Calculated properties

1. amorphous In-Ga-Zn oxide (In:Ga:Zn = 3:2:1), O atom (bonded to 2 In and 1 Ga; 2.76 Å from the defect) at an O vacancy (charge +2; the missing O was bonded to 1 In, 2 Ga and 1 Zn; nearest metals In at 2.3 Å, Zn at 2.4 Å, Ga at 2.6 Å, Ga at 2.7 Å and Ga at 3.1 Å): r2SCAN (remark: not checked against measurements; a learned potential made the glass; without the cell's charged background, about 0.2 eV higher per unit of positive charge; with the core hole its sign may differ) O 1s BE shift (initial state only) vs. mean O BE of the defect-free film -0.04 eV, O 1s binding energy shift in the initial-state approximation, relative to the same atom without the defect 0.17 eV
2. the reaction CHOH* → HCO* + H* on Al-terminated Ni2Al3(10-11): r2SCAN+rVV10//rev-vdW-DF2 (remark: the same calculation in rev-vdW-DF2 missed its lab check) activation barrier relative to the adsorbed reactant 0.71 eV
3. SiO2, recoiling Si atom, α-quartz structure, bonded to 4 O, 180-atom cell at 0 K, kicked along [-0.06 -0.94 1 0.29], 48° from pointing at a bonded neighbour, on a line that passes 1.2 Å from the O atom 1.1 Å ahead, one trajectory after a recoil of 35.7 eV: r2SCAN molecular dynamics E_pot(t = 412.98 fs) − E_pot(perfect crystal) 17.18 eV
4. abstraction SiF4(g) + SiCl3(g) → SiF3(g) + SiCl3F(g): PW6B95-D3(BJ)//ωB97X-D3(BJ) (remark: the same calculation in ωB97M-V missed its lab check on activation energies) doublet TS enthalpy relative to isolated reactants (T = 298 K) 121.3 kJ mol⁻¹
5. In cluster with 6 atoms on Ir(111), most stable configuration found, no reaction with the surface: r2SCAN+rVV10 (remark: this method missed its lab check; a larger cell may hold a lower, longer shape) island binding energy per atom with respect to well-separated adatoms (> 0 if bound) 0.10 eV, energy required to detach a single atom from the cluster onto the bare surface as an isolated adatom 0.15 eV, cohesive energy per atom of the adsorbed cluster, including its bonding to the surface, vs. free atoms (positive = bound) 3.77 eV, energy to split into supported clusters of 4 and 2 atoms 0.22 eV, energy to split into supported clusters of 3 and 3 atoms 0.20 eV
6. HfZrO4 (P-1, No. 2), K incorporated on the Zr sublattice, ordered alloy, chemical potentials referenced to the elemental phases: HSE06 (remark: a hybrid suits this metal reservoir poorly; not checked against measurements) defect formation enthalpy with the Fermi energy at midgap 9.40 eV, favored charge state for the Fermi level at the gap center -3 e, ΔEf(q = +1) with the Fermi energy at the VBM 12.02 eV, ΔEf(q = 0) with the Fermi energy at the VBM 12.92 eV, ΔEf(q = -1) with the Fermi energy at the VBM 14.28 eV, ΔEf(q = -3) with the Fermi energy at the VBM 17.57 eV
7. gas-phase dissociative electron attachment e⁻ + VEt3(OH) → VEt3 + OH⁻: r2SCAN-D4//ωB97X-D3(BJ) (remark: not checked against measurements) 0 K thermochemical limit for the reaction 2.84 eV
8. adsorbed Fe3 cluster on the basal plane of monolayer 1T-HfS2, most stable configuration found, no reaction with the surface: r2SCAN+rVV10 (remark: this method missed its lab check; a much lower form may have been missed; the heaped form may be barely stable, or a saddle) island binding energy per atom with respect to well-separated adatoms (> 0 if bound) -0.39 eV, formation energy per atom relative to the bulk metal 1.66 eV, cohesive energy per atom of the adsorbed cluster, including its bonding to the surface, vs. free atoms (positive = bound) 3.23 eV
9. W(110) with one atom added on the surface, reaction W(CO)4* + CO(g) → W(CO)5* at the added W atom (originally bonded to 4 W), 1.77 nm² supercell: r2SCAN+rVV10 (remark: not checked against measurements; a state may be metastable) reaction energy of the ligand's uptake -1.45 eV
10. TaN (P-62m), interstitial Cr: optB86b-vdW on r2SCAN geometries (remark: not checked against measurements; may not be converged with the cell's size) dissolution energy of Cr, referenced to bulk Cr 7.37 eV
11. gaseous PEt2, name: diethylphosphorus: binary-encounter-Bethe (BEB) theory on G0W0 levels//ωB97X-D3(BJ) (remark: not checked against measurements) total ionization cross section at an incident electron energy of 70 eV 16.3 Å², total ionization cross section at an incident electron energy of 100 eV 15.5 Å², total ionization cross section at an incident electron energy of 200 eV 11.9 Å², total ionization cross section at an incident electron energy of 500 eV 6.81 Å², total ionization cross section at an incident electron energy of 1000 eV 4.08 Å²
12. gaseous SiF(OH)3, name: fluorotrihydroxysilane: binary-encounter-Bethe (BEB) theory on G0W0 levels//ωB97X-D3(BJ) (remark: not checked against measurements) E(σ_max) for electron-impact ionization 98 eV
13. gaseous BCpMe2, name: (cyclopentadienyl)dimethylborane: PBE0-D3(BJ)//ωB97X-D3(BJ) (remark: not checked against measurements) vertical IE 8.26 eV, adiabatic ionisation energy 7.90 eV, electron affinity E(optimized neutral) − E(optimized anion) 0.20 eV, vertical detachment energy of the anion 0.75 eV
14. AlN(0001) surface with spectator H adatoms away from the reaction site, reaction H2(g) + C2H5* → H* + C2H6(g) (exchange with a surface group; the molecule's H atom bonds to the surface group's C atom, and the rest of the molecule stays on the surface) at a surface Al atom, three-quarters of the surface atoms H-terminated, an adjacent Al among them, A = 1.00 nm² per cell: r2SCAN+rVV10 Bader charge of reacting C (TS) -0.72 e
15. HCl adsorbed at 4.1 nm⁻² on hydroxylated bixbyite Y2O3(111) bearing 3.1 bridge-bonded OH per nm², reaction HCl(g) → HCl(surface, split or whole), 1.94 nm² supercell: RPBE//r2SCAN+rVV10 (remark: not checked against measurements; a rebuilt layer, which a real surface needn't reach) coverage-averaged reaction energy, 0 → this coverage -1.36 eV, average ΔE of reaction over the coverage range from 3.1 per nm² to the present coverage -0.83 eV
16. hexagonal GeO2, pair made of P incorporated on the Ge sublattice and Hf incorporated on the Ge sublattice, charge 0, spin 1/2, about C1 symmetry, nucleus: Hf with 5 O at 1.92 to 2.23 Å, part of the defect, 4.63 Å from the atom with the most spin: HSE06 (remark: this charge is never the stable one) integrated spin magnetization in the atom's Voronoi volume 0.005 electrons, d-orbital spin population in the atom's PAW sphere 0.004 electrons
17. bond-breaking step that turns adsorbed CH2CCHC(CH2)O into adsorbed CH2C(O)CHCCH plus hydrogen adatom on Al/Ru-terminated RuAl(110): RPBE//rev-vdW-DF2 activation barrier relative to the adsorbed reactant 0.26 eV
18. rutile SnO2 (P4_2/mnm, No. 136), Ir incorporated on the Sn sublattice, charge +1, spin 1, about D2h symmetry, nucleus: Sn with 6 O at 2.06 to 2.12 Å, 3.73 Å from the atom with the most spin, mean of 4 alike: PBEsol on HSE06 geometries (remark: the isotropic part lacks core polarization) isotropic ¹¹⁹Sn hyperfine coupling constant A_iso 16.0 MHz, axial component b of the tin-119 hyperfine tensor (A∥ = A_iso + 2b) 0.42 MHz
19. a-Ta2O5, reaction Ta-O + HBr → Ta-Br + H-O of one molecule with one Ta-O bond, one bond chosen for a low-lying TS, d(Ta–O) = 2.01 Å, ∠Ta–O–Ta = 100° and 141° from this bond, 5 O on the attacked Ta, 3 Ta on the leaving O: PBE0-D3(BJ) on r2SCAN+rVV10 geometries (remark: the same calculation in r2SCAN+rVV10 missed its lab check on reaction energies; a learned potential made the glass; the search is unsure in glasses with a metal; the attacked bond doesn't fully break) E(product) − E(empty glass) − E(free molecule) 0.37 eV
20. one C atom replacing O in the vicinity of the bixbyite-type In2O3(001)/amorphous Al2O3 interface, 2.5 Å away from interface 1, within the bixbyite In2O3: HSE06 (remark: one site in one model; the defect moves or rebonds away from this site; includes a wider rearrangement of the stack; an unsure charge correction; this method missed its lab check) EV-referenced ε(+6/+2) of bixbyite In2O3 2.26 eV
21. bilayer of a-Al2O3 on top of a-InGaZn4O7, Ga atom (bonded to 3 O at 1.88 to 2.06 Å and 1 Zn at 2.38 Å; 1.7 Å from the defect's centre; 2.2 Å into the amorphous InGaZn4O7 from the interface) at an O vacancy (charge 0; 1.0 Å into the amorphous InGaZn4O7 from the interface) in a stack: HSE06 (remark: one small model of the interface; includes a wider rearrangement of the stack; atoms move off their sites) ground-state IAO charge of Ga 0.32 e
22. vacancy on an O site with N incorporated, near the interface of Al2O3 on 4H-SiC(0001), 0.8 Å into a-Al2O3 from interface 1, Al2O3/4H-SiC(0001) (Si face): HISS (remark: one site in one model; shallow levels aren't counted; includes a wider rearrangement of the stack) thermodynamically stable charge state with EF at the 4H-SiC valence band maximum 0.00 e, stable defect charge in the n-type limit (EF = E_CBM) of 4H-SiC -1 e
23. dissociation of adsorbed N2O into adsorbed NO and N on CH2CHCH2-precovered Ru(0001) (2.9 CH2CHCH2 per nm²), supercell area of 1.02 nm²: optB88-vdW//rev-vdW-DF2 (remark: the same calculation in rev-vdW-DF2 missed its lab check on clean surfaces' barriers) activation barrier relative to the adsorbed reactant 0.10 eV, reverse activation energy relative to the separately adsorbed products 2.07 eV, transition-state energy relative to the gas-phase reactant -1.43 eV
24. V_O with added N near the a-HfO2/a-InGa3Zn2O8 interface, within non-crystalline InGa3Zn2O8, 1.4 Å from interface no. 1: r2SCAN (remark: one site in one model; the glass itself may hold the carrier; the defect moves or rebonds away from this site; a nearby site is lower; a lower state of another sort isn't counted; includes a wider rearrangement of the stack; an unsure charge correction; the same calculation in HSE06 missed its lab check) Fermi level above the amorphous InGa3Zn2O8 VBM at which charge states +3 and +1 have equal formation energy 1.63 eV